Calculated properties

| formula | case | functional | remark | result |
|---|---|---|---|---|
| Si0.5Ge0.5(100)-(2×1), with one Cl on each dimer atom | etch step (*Si)SiCl3 + *Ge-Cl → *Si-*Ge + SiCl4(g), where the two that stay were already bonded before the step (SiCl4 leaving, with a neighbour's Cl; once the site has reacted with 2 HCl), at the Si that starts bonded to Cl at 2.04, Cl at 2.04, Cl at 2.04 and Si at 2.38 Å, whose 2.38 Å bond breaks, 1.22 nm² cell | HSE06-D3(BJ)//r2SCAN+rVV10 | r2SCAN+rVV10 missed its lab check on barriers; includes the strain of a crowded layer; may include the relief of strain in an etched pit; one random arrangement of the alloy | reverse barrier height measured from the adsorbed product state 0.78 eV |
| bare α-quartz SiO2(0001), closed by siloxane bridges | reaction HfCl4 → HfCl3* + Cl* (dissociative adsorption), 1.44 nm² cell | r2SCAN+rVV10 | this method missed its lab check on barriers; a lower path may exist; another bond may react more easily; may be largely strain; the saddle may be that of another motion | reverse barrier 0.56 eV |